| compound | system | theory | remark | log10(k_max / s⁻¹) at 300 °C in 100 Pa N2, with k_max an upper bound on the rate constant |
|---|---|---|---|---|
| gas-phase reaction Ru(CH2CHCH2)2(cod) → Ru(CH2CHCH2)2 + cod | cod: 1,5-cyclooctadiene | a collision-limit estimate on ωB97M(2)//PBE0-D3(BJ) with Lindemann falloff | not checked against measurements; far from the other functionals; a ground state's spin is unsure | -3.5 |
| the gas-phase reaction Al(CH3CH(CH2)CH3)F2 → AlF2 + CH3CH(CH2)CH3 | - | a collision-limit estimate on ωB97M(2)//PBE0-D3(BJ) with Lindemann falloff | not checked against measurements | -11.2 |
| gas-phase reaction Al(CH3CH(CH2)CH3)2Cl → Al(CH3CH(CH2)CH3)(CH3CHCH2)Cl + CH3 | - | a collision-limit estimate on r2SCAN-D4//PBE0-D3(BJ) with Lindemann falloff | not checked against measurements | -6.7 |
| gas-phase reaction BH2N(CH3)2 → BH2NCH3 + CH3 | - | a collision-limit estimate on ωB97M-V//PBE0-D3(BJ) with Lindemann falloff | not checked against measurements | -13.8 |
| gas-phase reaction MoF6 → MoF5 + F | - | a collision-limit estimate on CCSD(T)//PBE0-D3(BJ) with Lindemann falloff | not checked against measurements | -13.2 |
| the gas-phase reaction BF3 → BF2 + F | - | a collision-limit estimate on ωB97M-V//PBE0-D3(BJ) with Lindemann falloff | not checked against measurements | -51.0 |
| gas-phase reaction BH2F → BHF + H | - | a collision-limit estimate on r2SCAN-D4//PBE0-D3(BJ) with Lindemann falloff | not checked against measurements | -26.1 |
| gas-phase reaction Ni(acac)2 → Ni(CH3C(O)CHCO)(acac) + CH3 | acac: acetylacetonate | a collision-limit estimate on r2SCAN-D4//PBE0-D3(BJ) with Lindemann falloff | not checked against measurements; the program warned about an electronic state; a ground state's spin is unsure | -5.2 |
| gas-phase reaction cyclo[C(CH3)(SiCl3)CHCHCHCH] → MeCp + SiCl3 | - | a collision-limit estimate on CCSD(T)//PBE0-D3(BJ) with Lindemann falloff | not checked against measurements | -7.3 |
| gas-phase reaction Ni(tmeda)Cl2 → Ni(tmeda)Cl + Cl | tmeda: tetramethylethylenediamine | a collision-limit estimate on ωB97M-V//PBE0-D3(BJ) with Lindemann falloff | not checked against measurements | -15.6 |
| the gas-phase reaction (CH3)2NNH2 → N(CH3)2 + NH2 | - | a collision-limit estimate on PBE0-D3(BJ) with Lindemann falloff | not checked against measurements | -4.2 |
| the gas-phase reaction Al(CH3CH(CH2)CH3)2(acac) → Al(CH3CH(CH2)CH3)(CH3CHCH2)(acac) + CH3 | acac: acetylacetonate | a collision-limit estimate on PBE0-D3(BJ) with Lindemann falloff | not checked against measurements | -10.2 |
| gas-phase reaction AlH2Cl → AlH2 + Cl | - | a collision-limit estimate on ωB97M-V//PBE0-D3(BJ) with Lindemann falloff | not checked against measurements | -33.5 |
| gas-phase reaction AlH2(MeCp) → AlH3 + cyclo[C(CH2)CHCHCHCH] | - | transition-state theory on r2SCAN-D4//PBE0-D3(BJ) with Lindemann falloff | the same calculation in ωB97M-V missed its lab check on main-group rates; the saddle lies below the separated products; a bond opens before this saddle, over an unknown barrier | -3.3 |
| gas-phase reaction CH3NCNCH3 → CH3NC + CH3N | - | a collision-limit estimate on ωB97M-V//PBE0-D3(BJ) with Lindemann falloff | not checked against measurements; the products need a change of spin | -11.2 |
| the gas-phase reaction MoO2Br → MoOBr + O | - | a collision-limit estimate on ωB97M(2)//PBE0-D3(BJ) with Lindemann falloff | not checked against measurements | -42.5 |